DFT results

- amorphous ternary oxide containing gallium and zinc in a mole ratio of 1 to 1, O atom (bonded to 2 Ga and 1 Zn; 3.69 Å from the defect) at interstitial H (charge +1; as a hydroxyl; nearest metals Ga at 2.4 Å, Zn at 2.4 Å, Ga at 2.7 Å, Ga at 2.7 Å and Zn at 2.9 Å): LAK on r²SCAN geometries (remark: such values missed their lab check; a learned potential made the glass; includes a lasting rearrangement of the glass) ¹⁷O C_Q 5.39 MHz
- a-In–Ga–Zn–O with cation ratio In:Ga:Zn = 1:3:2, O atom (bonded to 1 In and 2 Ga; 3.86 Å from the defect) at interstitial H (charge -1; as H on metal; nearest metals Ga at 1.8 Å, In at 1.9 Å, Ga at 3.1 Å, Ga at 3.3 Å and Ga at 3.3 Å): r2SCAN (remark: such values missed their lab check; a learned potential made the glass; usually not the lowest form at this charge; includes a lasting rearrangement of the glass) ¹⁷O C_Q 5.11 MHz, EFG tensor asymmetry 0.30
- a-In–Ga–Zn–O with cation ratio In:Ga:Zn = 2:1:3, O atom (bonded to 1 In, 1 Ga and 1 Zn; 3.34 Å from the defect) at an O vacancy (charge 0; the missing O was bonded to 2 In and 2 Zn; nearest metals In at 1.6 Å, Zn at 1.8 Å, In at 2.3 Å, Zn at 2.5 Å and Zn at 3.4 Å): HSE06 on r²SCAN geometries (remark: such values missed their lab check; a learned potential made the glass) ¹⁷O C_Q 3.18 MHz
- amorphous ternary oxide containing gallium and zinc in a mole ratio of 1 to 2, O atom (bonded to 1 Ga and 2 Zn; 2.86 Å from the defect) at an O vacancy holding one H (charge +1; as H on metal; the missing O was bonded to 1 Ga and 3 Zn; nearest metals Zn at 1.8 Å, Zn at 1.9 Å, Zn at 2.8 Å, Ga at 3.0 Å and Zn at 3.2 Å): r2SCAN (remark: such values missed their lab check; a learned potential made the glass; includes a lasting rearrangement of the glass) ¹⁷O C_Q 5.20 MHz, EFG tensor asymmetry 0.19
- amorphous ternary oxide containing indium and gallium in a mole ratio of 1 to 5, O atom (bonded to 1 In and 2 Ga; 2.61 Å from the defect) at an O vacancy (charge +2; the missing O was bonded to 3 Ga; nearest metals Ga at 2.2 Å, Ga at 2.3 Å, Ga at 2.3 Å, Ga at 3.4 Å and In at 3.4 Å): HSE06 on r²SCAN geometries (remark: such values missed their lab check; a learned potential made the glass) ¹⁷O C_Q 4.79 MHz
- a-In–Ga–Zn–O with cation ratio In:Ga:Zn = 4:1:1, O atom (bonded to 4 In at 2.11 to 2.54 Å), pristine structure from quench run 5: r2SCAN (remark: such values missed their lab check; a learned potential made the glass) ¹⁷O C_Q 3.34 MHz, EFG tensor asymmetry 0.17
- a-In–Ga–Zn–O with cation ratio In:Ga:Zn = 2:1:2, O atom (bonded to 2 Ga and 2 Zn; to 2 Ga and 1 Zn without the defect; 3.16 Å from the defect) at an O vacancy holding one H (charge -1; as H on metal; the missing O was bonded to 2 In and 2 Zn; nearest metals In at 2.0 Å, Zn at 2.0 Å, In at 2.1 Å, Zn at 2.3 Å and Ga at 3.4 Å): r2SCAN (remark: such values missed their lab check; a learned potential made the glass; it may ionize in a larger cell; metals trap two of the electrons, and in HSE06 such forms are almost never as stable as charge +1) ¹⁷O C_Q 3.63 MHz, EFG tensor asymmetry 0.57
- amorphous ternary oxide containing indium and gallium in a mole ratio of 2 to 1, O atom (bonded to 3 In and 1 Ga at 1.93 to 2.26 Å), pristine structure from quench run 4: HSE06 on r²SCAN geometries (remark: such values missed their lab check; a learned potential made the glass) ¹⁷O C_Q -2.35 MHz
- a-In–Ga–Zn–O with cation ratio In:Ga:Zn = 5:1:3, O atom (bonded to 3 In and 1 Zn; 2.77 Å from the defect) at an O vacancy holding one H (charge -1; as H on metal; the missing O was bonded to 3 In and 1 Zn; nearest metals In at 1.6 Å, In at 2.0 Å, Zn at 2.1 Å, In at 2.7 Å and In at 3.4 Å): r2SCAN (remark: such values missed their lab check; a learned potential made the glass; it may ionize in a larger cell; metals trap two of the electrons, and in HSE06 such forms are almost never as stable as charge +1; the sign means little, as η is near 1) ¹⁷O C_Q 2.61 MHz, EFG tensor asymmetry 0.97
- amorphous In-Zn oxide (In:Zn = 2:1), O atom (bonded to 3 In; 2.58 Å from the defect) at an O vacancy with one H 3.1 Å away (charge -1; as H on metal; the missing O was bonded to 3 In; the metals nearest to the vacant site are In at 1.5 Å, In at 2.1 Å, In at 2.4 Å, Zn at 2.4 Å and In at 3.6 Å): LAK on r²SCAN geometries (remark: such values missed their lab check; a learned potential made the glass; it may ionize in a larger cell; metals trap two of the electrons, and in HSE06 such forms are almost never as stable as charge +1; includes a lasting rearrangement of the glass) ¹⁷O C_Q 4.20 MHz
- amorphous InGaZnO4 cooled from the melt at 3 K/ps, O atom (bonded to 1 In, 1 Ga and 1 Zn; 3.62 Å from the defect) at interstitial H (charge +1; as a hydroxyl; nearest metals Zn at 2.3 Å, Zn at 2.4 Å, Zn at 2.5 Å, Ga at 2.6 Å and In at 2.9 Å): HSE06 on r²SCAN geometries (remark: such values missed their lab check; a learned potential made the glass; includes a lasting rearrangement of the glass) ¹⁷O C_Q 3.03 MHz
- a-In–Ga–Zn–O with cation ratio In:Ga:Zn = 5:1:6, O atom (bonded to 1 In, 1 Ga and 2 Zn; 2.79 Å from the defect) at an O vacancy with one H 2.6 Å away (charge -1; as H on metal; the missing O was bonded to 2 In and 2 Zn; the metals nearest to the vacant site are In at 1.6 Å, In at 1.9 Å, Zn at 2.6 Å, Zn at 2.7 Å and Zn at 2.9 Å): r2SCAN (remark: such values missed their lab check; a learned potential made the glass; it may ionize in a larger cell; metals trap two of the electrons, and in HSE06 such forms are almost never as stable as charge +1) ¹⁷O C_Q -1.90 MHz, EFG tensor asymmetry 0.56
- amorphous ternary oxide containing gallium and zinc in a mole ratio of 5 to 1, O atom (bonded to 2 Ga and 1 Zn; 3.16 Å from the defect) at interstitial H (charge -1; as H on metal; nearest metals Ga at 1.7 Å, Zn at 1.7 Å, Ga at 3.0 Å, Ga at 3.1 Å and Ga at 3.2 Å): LAK on r²SCAN geometries (remark: such values missed their lab check; a learned potential made the glass; usually not the lowest form at this charge; includes a lasting rearrangement of the glass) ¹⁷O C_Q 5.97 MHz
- amorphous ternary oxide containing indium and zinc in a mole ratio of 5 to 1, O atom (bonded to 3 In and 1 Zn at 1.94 to 2.42 Å), pristine structure from quench run 3: HSE06 on r²SCAN geometries (remark: such values missed their lab check; a learned potential made the glass) ¹⁷O C_Q -1.68 MHz
- amorphous ternary oxide containing indium and zinc in a mole ratio of 1 to 1, O atom (bonded to 4 Zn; 2.55 Å from the defect) at an O vacancy with one H 2.2 Å away (charge -1; as H on metal; the missing O was bonded to 2 In and 1 Zn; the metals nearest to the vacant site are Zn at 1.7 Å, In at 1.7 Å, In at 1.9 Å, Zn at 3.1 Å and Zn at 3.5 Å): LAK on r²SCAN geometries (remark: such values missed their lab check; a learned potential made the glass; it may ionize in a larger cell; metals trap two of the electrons, and in HSE06 such forms are almost never as stable as charge +1) ¹⁷O C_Q -1.04 MHz
- a-In–Ga–Zn–O with cation ratio In:Ga:Zn = 1:1:2, O atom (bonded to 2 Ga and 1 Zn; 3.90 Å from the defect) at an O vacancy holding one H (charge -1; as H on metal; the missing O was bonded to 1 In, 1 Ga and 2 Zn; nearest metals In at 1.6 Å, Ga at 1.6 Å, Zn at 2.5 Å, Ga at 2.9 Å and Zn at 2.9 Å): r2SCAN (remark: such values missed their lab check; a learned potential made the glass; metals trap two of the electrons, and in HSE06 such forms are almost never as stable as charge +1) ¹⁷O C_Q 5.33 MHz, EFG tensor asymmetry 0.22
- a-In–Ga–Zn–O with cation ratio In:Ga:Zn = 3:1:1, O atom (bonded to 1 In and 2 Ga; 2.83 Å from the defect) at an O vacancy holding one H (charge -1; as H on metal; the missing O was bonded to 3 In and 1 Zn; nearest metals In at 2.0 Å, Zn at 2.2 Å, In at 2.3 Å, In at 2.3 Å and Ga at 3.0 Å): r2SCAN (remark: such values missed their lab check; a learned potential made the glass; it may ionize in a larger cell; metals trap two of the electrons, and in HSE06 such forms are almost never as stable as charge +1; includes a lasting rearrangement of the glass) ¹⁷O C_Q 4.49 MHz, EFG tensor asymmetry 0.27
- amorphous ternary oxide containing gallium and zinc in a mole ratio of 1 to 5, O atom (bonded to 1 Ga and 2 Zn; 2.67 Å from the defect) at an O vacancy (charge 0; the missing O was bonded to 2 Ga and 1 Zn; nearest metals Ga at 1.3 Å, Ga at 1.5 Å, Zn at 2.6 Å, Zn at 3.1 Å and Zn at 3.1 Å): HSE06 on r²SCAN geometries (remark: such values missed their lab check; a learned potential made the glass) ¹⁷O C_Q 2.47 MHz
- amorphous ternary oxide containing indium and gallium in a mole ratio of 1 to 1, O atom (bonded to 3 In and 1 Ga; 3.98 Å from the defect) at interstitial H (charge +1; as a hydroxyl; nearest metals In at 2.7 Å, In at 2.7 Å, In at 2.8 Å, Ga at 3.0 Å and Ga at 3.4 Å): LAK on r²SCAN geometries (remark: such values missed their lab check; a learned potential made the glass) ¹⁷O C_Q -2.35 MHz
- amorphous ternary oxide containing indium and gallium in a mole ratio of 3 to 1, O atom (bonded to 3 In; 3.37 Å from the defect) at interstitial H (charge -1; as a hydroxyl; nearest metals Ga at 2.3 Å, In at 2.6 Å, In at 2.8 Å, Ga at 3.0 Å and In at 3.3 Å): HSE06 on r²SCAN geometries (remark: such values missed their lab check; a learned potential made the glass; the structure isn't a minimum in HSE06; it may ionize in a larger cell; metals trap two of the electrons, and in HSE06 such forms are almost never as stable as charge +1; includes a lasting rearrangement of the glass) ¹⁷O C_Q 4.51 MHz
- a-In–Ga–Zn–O with cation ratio In:Ga:Zn = 1:4:1, O atom (bonded to 1 In and 2 Ga at 1.86 to 2.19 Å), pristine structure from quench run 7: r2SCAN (remark: such values missed their lab check; a learned potential made the glass) ¹⁷O C_Q -2.63 MHz, EFG tensor asymmetry 0.86
- a-In–Ga–Zn–O with cation ratio In:Ga:Zn = 2:3:1, O atom (bonded to 1 In and 3 Ga; 3.56 Å from the defect) at an O vacancy (charge +2; the missing O was bonded to 2 In and 2 Ga; nearest metals Ga at 2.2 Å, In at 2.4 Å, In at 2.5 Å, Ga at 3.0 Å and Ga at 3.3 Å): r2SCAN (remark: such values missed their lab check; a learned potential made the glass) ¹⁷O C_Q 4.40 MHz, EFG tensor asymmetry 0.08
- amorphous ternary oxide containing indium and zinc in a mole ratio of 1 to 5, O atom (bonded to 4 Zn at 1.92 to 2.01 Å), pristine structure from quench run 5: r2SCAN (remark: such values missed their lab check; a learned potential made the glass) ¹⁷O C_Q 1.95 MHz, EFG tensor asymmetry 0.17
- amorphous In-Zn oxide (In:Zn = 1:2), O atom (bonded to 3 In and 1 Zn; 4.00 Å from the defect) at an O vacancy holding two H (charge +2; as one H on metal and a hydroxyl; the missing O was bonded to 1 In and 3 Zn; nearest metals Zn at 1.9 Å, Zn at 2.0 Å, In at 2.2 Å, Zn at 2.2 Å and Zn at 2.8 Å): HSE06 on r²SCAN geometries (remark: such values missed their lab check; a learned potential made the glass) ¹⁷O C_Q 2.92 MHz